1. Ge3S2Se2Sn3Te2 in Pmm2, orthorhombic, 1 + 1 superlattice: PET-OMat-S (machine-learned potential) formation energy -0.24 eV atom⁻¹
2. PbPt2Y in P6_3/mmc, hexagonal: PET-OMat-S (machine-learned potential) formation energy -0.79 eV atom⁻¹
3. GeNi2SiZr in I4mm, tetragonal, 1 + 1 superlattice: SevenNet-l3i5 (machine-learned potential) formation energy -0.71 eV atom⁻¹
4. MnTa5 in Cmmm, orthorhombic: MS-PBEl (remark: doubtful: it includes the strain energy of another functional's geometry) formation energy -0.01 eV atom⁻¹
5. AsGd2O8V in Pmma, orthorhombic, 2 + 2 superlattice: GGA-PBEsol formation energy -2.74 eV atom⁻¹
6. Hf2ZrTiN2 in Pm, 1 + 1 superlattice: r²SCAN formation energy -1.34 eV atom⁻¹
7. Au4BiIn4Sn in P3m1, trigonal, 2 + 2 superlattice: SevenNet-l3i5 (machine-learned potential) formation energy -0.07 eV atom⁻¹
8. ordered HfSnS3.5Te0.5 in Cm, monoclinic: rev-vdW-DF2 formation energy -0.98 eV atom⁻¹
9. PbSnTi6 in P-3, trigonal, 3 + 3 superlattice: r²SCAN formation energy -0.23 eV atom⁻¹
10. AgAuCa4N2 in Amm2, orthorhombic, 1 + 1 superlattice: PET-OMAD-S (machine-learned potential) formation energy -0.76 eV atom⁻¹
11. TaV2 Laves phase in Fd-3m, cubic: GGA-PBEsol formation energy -0.11 eV atom⁻¹
12. CuGeAsTe in R3m: r²SCAN formation energy -0.06 eV atom⁻¹